an isolated pair of neutral Ar and I atoms, lowest electronic state found, relative to the separate atoms; scalar-relativistic Hartree-Fock (remark: not checked against measurements); interaction energy (0.6 Å apart): 1009.4 eV; interaction energy (0.7 Å apart): 609.9 eV; interaction energy (0.8 Å apart): 391.7 eV; interaction energy (0.9 Å apart): 264.7 eV; interaction energy (1 Å apart): 183.7 eV; interaction energy (1.1 Å apart): 129.1 eV
an isolated pair of neutral Al and Cd atoms, lowest electronic state found, relative to the separate atoms; scalar-relativistic r²SCAN (remark: not checked against measurements); interaction energy (1.8 Å apart): 4.250 eV; interaction energy (2 Å apart): 1.687 eV; interaction energy (2.2 Å apart): 0.412 eV; interaction energy (2.4 Å apart): -0.179 eV; interaction energy (2.6 Å apart): -0.408 eV
isolated neutral Al–V diatomic system, ΔE = E_pair − ΣE_atom, lowest electronic state identified; scalar-relativistic CCSD(T) (remark: not checked against measurements); interaction energy (1 Å apart): 67.75 eV; interaction energy (1.1 Å apart): 42.52 eV; interaction energy (1.2 Å apart): 27.32 eV; interaction energy (1.3 Å apart): 18.07 eV; interaction energy (1.4 Å apart): 11.86 eV; interaction energy (1.5 Å apart): 8.106 eV
an isolated pair of neutral Cs and Au atoms, lowest electronic state found, relative to the separate atoms; scalar-relativistic PBE0 (remark: not checked against measurements); interaction energy (0.4 Å apart): 9102.2 eV; interaction energy (0.45 Å apart): 6371.9 eV; interaction energy (0.5 Å apart): 4618.1 eV; interaction energy (0.6 Å apart): 2581.3 eV; interaction energy (0.7 Å apart): 1495.3 eV; interaction energy (0.8 Å apart): 905.8 eV
an isolated pair of neutral Y and Os atoms, lowest electronic state found, relative to the separate atoms; scalar-relativistic r²SCAN (remark: not checked against measurements; lacks spin-orbit coupling, which matters here); interaction energy (1.1 Å apart): 135.2 eV; interaction energy (1.2 Å apart): 81.42 eV; interaction energy (1.3 Å apart): 47.96 eV; interaction energy (1.4 Å apart): 27.00 eV; interaction energy (1.5 Å apart): 13.93 eV; interaction energy (1.6 Å apart): 5.957 eV
isolated neutral Ti–Ni diatomic system, ΔE = E_pair − ΣE_atom, lowest electronic state identified; scalar-relativistic MP2 (remark: not checked against measurements); interaction energy (0.5 Å apart): 1086.5 eV; interaction energy (0.6 Å apart): 550.5 eV; interaction energy (0.7 Å apart): 297.8 eV; interaction energy (0.8 Å apart): 170.6 eV; interaction energy (0.9 Å apart): 100.5 eV; interaction energy (1 Å apart): 58.66 eV
an isolated pair of neutral Fe and Bi atoms, lowest electronic state found, relative to the separate atoms; scalar-relativistic MP2 (remark: not checked against measurements; lacks spin-orbit coupling, which matters here); interaction energy (1.8 Å apart): 5.335 eV; interaction energy (2 Å apart): 1.149 eV; interaction energy (2.2 Å apart): -0.382 eV; interaction energy (2.4 Å apart): -0.627 eV
isolated neutral Co–Br diatomic system, ΔE = E_pair − ΣE_atom, lowest electronic state identified; scalar-relativistic Hartree-Fock (remark: not checked against measurements); interaction energy (2 Å apart): -1.064 eV
isolated neutral H–K diatomic system, ΔE = E_pair − ΣE_atom, lowest electronic state identified; scalar-relativistic MP2 (remark: not checked against measurements); interaction energy (0.3 Å apart): 239.5 eV; interaction energy (0.35 Å apart): 174.8 eV; interaction energy (0.4 Å apart): 129.2 eV; interaction energy (0.45 Å apart): 96.50 eV; interaction energy (0.5 Å apart): 72.87 eV; interaction energy (0.6 Å apart): 43.19 eV
isolated neutral P–V diatomic system, ΔE = E_pair − ΣE_atom, lowest electronic state identified; scalar-relativistic Hartree-Fock (remark: not checked against measurements); interaction energy (1 Å apart): 71.12 eV; interaction energy (1.1 Å apart): 46.31 eV; interaction energy (1.2 Å apart): 30.37 eV; interaction energy (1.3 Å apart): 20.42 eV; interaction energy (1.4 Å apart): 13.96 eV; interaction energy (1.5 Å apart): 9.617 eV
an isolated pair of neutral Co and Hf atoms, lowest electronic state found, relative to the separate atoms; scalar-relativistic Hartree-Fock (remark: not checked against measurements; lacks spin-orbit coupling, which matters here); interaction energy (1.6 Å apart): 10.78 eV; interaction energy (1.8 Å apart): 5.934 eV; interaction energy (2 Å apart): 3.076 eV
isolated neutral Zr–Lu diatomic system, ΔE = E_pair − ΣE_atom, lowest electronic state identified; scalar-relativistic LDA (remark: not checked against measurements); interaction energy (0.35 Å apart): 9561.3 eV; interaction energy (0.4 Å apart): 6543.9 eV; interaction energy (0.45 Å apart): 4605.1 eV; interaction energy (0.5 Å apart): 3270.5 eV; interaction energy (0.6 Å apart): 1698.9 eV; interaction energy (0.7 Å apart): 955.5 eV
isolated neutral Mg–Cs diatomic system, ΔE = E_pair − ΣE_atom, lowest electronic state identified; scalar-relativistic LDA (remark: not checked against measurements); interaction energy (0.2 Å apart): 11390.9 eV; interaction energy (0.25 Å apart): 7027.6 eV; interaction energy (0.3 Å apart): 4678.4 eV; interaction energy (0.35 Å apart): 3240.3 eV; interaction energy (0.4 Å apart): 2285.7 eV; interaction energy (0.45 Å apart): 1656.4 eV
isolated neutral O–Sn diatomic system, ΔE = E_pair − ΣE_atom, lowest electronic state identified; scalar-relativistic r²SCAN (remark: not checked against measurements); interaction energy (1.1 Å apart): 37.97 eV; interaction energy (1.2 Å apart): 20.29 eV; interaction energy (1.3 Å apart): 9.030 eV; interaction energy (1.4 Å apart): 2.114 eV; interaction energy (1.5 Å apart): -1.961 eV; interaction energy (1.6 Å apart): -4.209 eV
isolated neutral N–La diatomic system, ΔE = E_pair − ΣE_atom, lowest electronic state identified; scalar-relativistic Hartree-Fock (remark: not checked against measurements); interaction energy (0.5 Å apart): 786.0 eV; interaction energy (0.6 Å apart): 450.1 eV; interaction energy (0.7 Å apart): 275.5 eV; interaction energy (0.8 Å apart): 173.7 eV; interaction energy (0.9 Å apart): 107.6 eV; interaction energy (1 Å apart): 64.33 eV
isolated neutral Li–Cd diatomic system, ΔE = E_pair − ΣE_atom, lowest electronic state identified; scalar-relativistic LDA (remark: not checked against measurements); interaction energy (1.4 Å apart): 6.927 eV; interaction energy (1.5 Å apart): 4.950 eV; interaction energy (1.6 Å apart): 3.551 eV; interaction energy (1.8 Å apart): 1.832 eV; interaction energy (2 Å apart): 0.758 eV; interaction energy (2.2 Å apart): 0.158 eV
an isolated pair of neutral Br and Y atoms, lowest electronic state found, relative to the separate atoms; scalar-relativistic r²SCAN (remark: not checked against measurements); interaction energy (2.2 Å apart): -3.537 eV
isolated neutral Mn–Hf diatomic system, ΔE = E_pair − ΣE_atom, lowest electronic state identified; scalar-relativistic MP2 (remark: not checked against measurements; lacks spin-orbit coupling, which matters here); interaction energy (1 Å apart): 115.0 eV; interaction energy (1.1 Å apart): 65.16 eV; interaction energy (2 Å apart): 1.704 eV
isolated neutral Ti–Fe diatomic system, ΔE = E_pair − ΣE_atom, lowest electronic state identified; scalar-relativistic ωB97M-V (remark: not checked against measurements); interaction energy (0.2 Å apart): 10648.3 eV; interaction energy (0.25 Å apart): 6530.8 eV; interaction energy (0.3 Å apart): 4178.3 eV; interaction energy (0.35 Å apart): 2802.1 eV; interaction energy (0.4 Å apart): 1968.3 eV; interaction energy (0.45 Å apart): 1435.8 eV
isolated neutral Co–Ir diatomic system, ΔE = E_pair − ΣE_atom, lowest electronic state identified; scalar-relativistic r²SCAN (remark: not checked against measurements; r2SCAN's free Co atom has a configuration that isn't the lowest in CCSD(T); lacks spin-orbit coupling, which matters here); interaction energy (1 Å apart): 139.3 eV; interaction energy (1.1 Å apart): 82.59 eV; interaction energy (1.2 Å apart): 48.75 eV; interaction energy (1.3 Å apart): 28.27 eV; interaction energy (1.4 Å apart): 15.88 eV; interaction energy (1.5 Å apart): 8.088 eV
isolated neutral Ar–Co diatomic system, ΔE = E_pair − ΣE_atom, lowest electronic state identified; scalar-relativistic PBE0 (remark: not checked against measurements); interaction energy (1.8 Å apart): 2.468 eV; interaction energy (2 Å apart): 1.243 eV; interaction energy (2.2 Å apart): 0.701 eV; interaction energy (2.4 Å apart): 0.471 eV; interaction energy (2.6 Å apart): 0.358 eV; interaction energy (2.8 Å apart): 0.259 eV
isolated neutral Sn–Ta diatomic system, ΔE = E_pair − ΣE_atom, lowest electronic state identified; scalar-relativistic Hartree-Fock (remark: not checked against measurements); interaction energy (0.4 Å apart): 8082.6 eV; interaction energy (0.45 Å apart): 5566.0 eV; interaction energy (0.5 Å apart): 3949.8 eV; interaction energy (0.6 Å apart): 2147.3 eV; interaction energy (0.7 Å apart): 1232.2 eV; interaction energy (0.8 Å apart): 726.3 eV
isolated neutral Zn–Ba diatomic system, ΔE = E_pair − ΣE_atom, lowest electronic state identified; scalar-relativistic PBE0 (remark: not checked against measurements); interaction energy (2.2 Å apart): 2.801 eV; interaction energy (2.4 Å apart): 1.686 eV; interaction energy (2.6 Å apart): 0.962 eV; interaction energy (2.8 Å apart): 0.554 eV; interaction energy (3 Å apart): 0.372 eV; interaction energy (3.25 Å apart): 0.131 eV
isolated neutral Fe–Sn diatomic system, ΔE = E_pair − ΣE_atom, lowest electronic state identified; scalar-relativistic PBE0 (remark: not checked against measurements); interaction energy (0.3 Å apart): 8228.1 eV; interaction energy (0.35 Å apart): 5548.4 eV; interaction energy (0.4 Å apart): 3873.1 eV; interaction energy (0.45 Å apart): 2797.7 eV; interaction energy (0.5 Å apart): 2038.0 eV; interaction energy (0.6 Å apart): 1081.5 eV
isolated neutral He–Y diatomic system, ΔE = E_pair − ΣE_atom, lowest electronic state identified; scalar-relativistic LDA (remark: not checked against measurements); interaction energy (0.7 Å apart): 76.48 eV; interaction energy (0.8 Å apart): 49.42 eV; interaction energy (0.9 Å apart): 32.90 eV; interaction energy (1 Å apart): 22.16 eV; interaction energy (1.1 Å apart): 14.90 eV; interaction energy (1.2 Å apart): 9.917 eV
isolated neutral Cl–Cr diatomic system, ΔE = E_pair − ΣE_atom, lowest electronic state identified; scalar-relativistic PBE0 (remark: not checked against measurements); interaction energy (1.8 Å apart): -2.040 eV; interaction energy (2 Å apart): -3.504 eV
isolated neutral K–Ta diatomic system, ΔE = E_pair − ΣE_atom, lowest electronic state identified; scalar-relativistic CCSD(T) (remark: not checked against measurements; lacks spin-orbit coupling, which matters here); interaction energy (1 Å apart): 144.7 eV; interaction energy (1.1 Å apart): 95.10 eV; interaction energy (1.2 Å apart): 63.80 eV; interaction energy (1.3 Å apart): 43.14 eV; interaction energy (1.4 Å apart): 29.35 eV; interaction energy (1.5 Å apart): 20.00 eV
isolated neutral K–Sb diatomic system, ΔE = E_pair − ΣE_atom, lowest electronic state identified; scalar-relativistic CCSD(T) (remark: not checked against measurements); interaction energy (0.6 Å apart): 1010.5 eV; interaction energy (0.7 Å apart): 598.9 eV; interaction energy (0.8 Å apart): 375.2 eV; interaction energy (0.9 Å apart): 247.8 eV; interaction energy (1 Å apart): 168.7 eV; interaction energy (1.1 Å apart): 116.6 eV
an isolated pair of neutral Ga and Ta atoms, lowest electronic state found, relative to the separate atoms; scalar-relativistic CCSD(T) (remark: not checked against measurements; lacks spin-orbit coupling, which matters here; less sure, as one determinant describes the pair poorly); interaction energy (1.8 Å apart): 4.024 eV
isolated neutral Si–As diatomic system, ΔE = E_pair − ΣE_atom, lowest electronic state identified; scalar-relativistic MP2 (remark: not checked against measurements); interaction energy (1.1 Å apart): 49.08 eV; interaction energy (1.2 Å apart): 31.99 eV; interaction energy (1.3 Å apart): 20.05 eV; interaction energy (1.4 Å apart): 11.69 eV; interaction energy (1.5 Å apart): 5.939 eV; interaction energy (1.6 Å apart): 2.089 eV
isolated neutral Rb–Sr diatomic system, ΔE = E_pair − ΣE_atom, lowest electronic state identified; scalar-relativistic CCSD(T) (remark: not checked against measurements); interaction energy (2.6 Å apart): 2.532 eV; interaction energy (2.8 Å apart): 1.783 eV; interaction energy (3 Å apart): 1.235 eV; interaction energy (3.25 Å apart): 0.728 eV; interaction energy (3.5 Å apart): 0.375 eV; interaction energy (3.75 Å apart): 0.146 eV
isolated neutral V–Ru diatomic system, ΔE = E_pair − ΣE_atom, lowest electronic state identified; scalar-relativistic MP2 (remark: not checked against measurements); interaction energy (0.7 Å apart): 524.9 eV; interaction energy (0.8 Å apart): 290.3 eV; interaction energy (0.9 Å apart): 164.1 eV; interaction energy (1 Å apart): 93.25 eV; interaction energy (1.1 Å apart): 51.41 eV; interaction energy (1.5 Å apart): -5.119 eV